First-principles data

Mg12HfV4O18 (P2/m) | r2SCANh | net magnetization: 0.00 μB per atom
BiAuS2 (P3m1, no. 156) | rev-vdW-DF2 | net magnetization: 0.00 μB per atom
PdBi2 (P4/mmm) | r2SCAN+rVV10 | net magnetization: 0.00 μB per atom
TlLa2Mo2O8(AsO4) (C2/c) | DFT (r2SCAN) | net magnetization: 0.00 μB per atom
Cs2Te2 (Pbam) | r2SCAN+rVV10 | net magnetization: 0.00 μB per atom
CuSbI (R-3m) | optB88-vdW | net magnetization: 0.00 μB per atom
AgTe5 (Cmcm) | r2SCAN+rVV10 | net magnetization: 0.00 μB per atom
CaTiO3 (calcium titanate) (R3c, no. 161) | DFT (r2SCAN) | net magnetization: 0.00 μB per atom
LiTlMg4Zn2O8 (I4/mmm, no. 139) | DFT (r2SCAN) | net magnetization: 0.00 μB per atom
Na3Li3As2 (P-3m1, no. 164) | DFT (r2SCAN) | net magnetization: 0.00 μB per atom
FeBe4Al (F-43m, no. 216) | DFT-PBEsol | net magnetization: 0.12 μB per atom
Y5GeS4 (I4/m, no. 87) | DFT-PBEsol | net magnetization: 0.00 μB per atom
NdCrGeO5 (Pbam, no. 55) | DFT (r2SCAN) (remark: 4f moments left out) | net magnetization: 0.00 μB per atom
LiTlS (P4/nmm, no. 129) | DFT-PBEsol | net magnetization: 0.00 μB per atom
ScZr (P-6m2, no. 187) | DFT (r2SCAN) | net magnetization: 0.14 μB per atom
LiGe (P2/m, no. 10) | DFT (r2SCAN) | net magnetization: 0.00 μB per atom